Simulation summary

Crystal; Symmetry; Method; Volume [Å³/atom]
CdZnAl4O8 (cadmium zinc aluminum oxide); F-43m, No. 216; vdW-DF-cx; 10